| crystal | symmetry | system | theory | remark | result |
|---|---|---|---|---|---|
| Ti₈Rh₇Al₁₅ | Imm2, #44 | - | r2SCAN meta-GGA | - | density 5.58 g/cm³; energy above the convex hull of competing phases -48 meV atom⁻¹; atomization energy per atom 5.15 eV per atom; total density of states (TDOS) at EF 0.54 per eV per atom |
| Cu₂MgSnTe₄ | I4̄2m, #121 | - | DFT (PBEsol) | - | magnetization M 0.00 μB per atom |
| Y3Ni2Zn9 | Immm | double counting: fixed, bands: r2scan, kelvin: 600 | r²SCAN+DMFT at 600 K with a fixed double counting | - | proportion of states on the magnetic ions at the poorer edge of the DMFT band gap, defined as 0 if the gap is absent or set by a broad band 0.00 % |
| TaNi | R-3m | - | r2SCAN meta-GGA | the magnetic order is undecided | magnetization M 0.13 μB per atom |